First-principles data

We ran DFT (r2SCAN) on tetragonal ordered LaPt2Sb1.5As0.5 [P-4m2] and found that its per-atom electron population of the occupied As(4p) states is 3.5 and its arsenic 4p band centre (filled states only, Fermi level at zero) is -4.23 eV. We ran DFT (r2SCAN) on Nb2CrFe [Fm-3m] and found that its per-atom electron population of the occupied Nb(4d) states is 4.3, its niobium 4d band centre (filled states only, Fermi level at zero) is -2.49 eV, its per-atom electron population of the occupied Cr(3d) states is 5.2, its chromium 3d band centre (filled states only, Fermi level at zero) is -1.54 eV, its per-atom electron population of the occupied Fe(3d) states is 6.8 and its iron 3d band centre (filled states only, Fermi level at zero) is -2.07 eV. When tetragonal Zr2In5 [P4/mbm] is calculated with DFT (r2SCAN), the R at λ = 450 nm is 51 %, the R at λ = 550 nm is 53 %, the R at λ = 633 nm is 54 % and the R at λ = 650 nm is 55 %. We ran DFT (r2SCAN) on rhombohedral Co2Sn3 [R-3c] and found that its cell volume per atom is 19.4 Å³/atom. When rhombohedral Ti2Se3 [R-3c] is calculated with DFT (r2SCAN), the net spin moment is 0.40 Bohr magnetons per atom. When tetragonal LaBi2O4F [P4/mmm] is calculated with hybrid DFT (HSE06), the computed direct gap E_g^dir is 2.46 eV, the bandgap calculated with spin–orbit coupling (SOC) is 1.95 eV and the computed spin-orbit-corrected direct band-gap energy is 2.31 eV. We ran r2SCAN+U on K3Mn4F12 [Im-3m] and found that its ε′(633 nm) is 1.0 and its absorptive part ε_2 of the complex permittivity for 633 nm light is 0.08. We ran DFT (r2SCAN) on Bi2O2S [I4/mmm] and found that its ab-plane effective electron mass is 0.18 m_0 and its electron effective mass m_e* along the c direction is 0.40 m_0. When monoclinic K3AgPb2O6 [C2/m] is calculated with DFT (r2SCAN), the NN Pb–O separation is 2.22 Å, the NN Ag–O separation is 2.46 Å and the NN K–O separation is 2.59 Å. We ran DFT (r2SCAN) on rhombohedral Na2Hf(BO3)2 [R-3] and found that its binding energy per atom relative to free atoms (SOC included) is 6.25 eV atom⁻¹. We ran DFT (r2SCAN) on monoclinic Na3In(PO4)2 [C2/m] and found that its zz component of the In electric-field-gradient tensor in its principal axis system is -4.36 ×10²¹ V/m², its (V_xx − V_yy)/V_zz at the In site is 0.60, its modulus of the indium nuclear quadrupole coupling e²Qq/h is 81.3 MHz, its position of the highest-frequency peak in the indium NQR spectrum is 13.1 MHz, its zz component of the P electric-field-gradient tensor in its principal axis system is -2.21 ×10²¹ V/m² and its (V_xx − V_yy)/V_zz at the P site is 0.26. We ran DFT (r2SCAN) on tetragonal BaNiZnGa2 [P4/mmm] and found that its worst-axis resistivity scaling figure of merit ρ_0 × λ is 33.9 ×10⁻¹⁶ Ω m².